DFT results

Al₇Cu (P1)
functional: r²SCAN
density of states within about 0.4 eV of the Fermi level: 0.331 states/eV per atom

ZnCd₃Se₂Te₂ (Pmm2), neutral Teᵢ defect, 32-atom cell, from the pure elements
functional: GGA-PBEsol
defect formation energy: 1.58 eV

CuNi₂Ti (Pmmn), Zr_Ti defect, 1 in 8
functional: r2SCAN+SOC
density of states within about 0.4 eV of the Fermi level: 0.528 states/eV per atom

MgCa₂Se₃ (100) surface (Immm), 4.0 Å film
functional: GGA-PBEsol
ionization energy: 4.97 eV